## ZrRhIn in P-62m
DFT (r2SCAN) results
formation energy: -0.72 eV/atom